PBEsol on r2SCAN+rVV10 geometries predicts that a free-standing (100) film of 6 cation layers cut from polar orthorhombic (Pca21) ZrO2 (polar axis c, with 3 H2O taken up on each face per 26 Å² cell) (remark: not checked against measurements; some molecules are loosely bound and turn easily; sensitive to the arrangement of H) has an unsigned vacuum potential jump ΔV_vac between opposite faces of 0.04 eV.